First-principles data

## GaAlPSb (space group R3m)
MACE-MPA-0 (machine-learned potential) results
volume per atom: 25.2 Å³/atom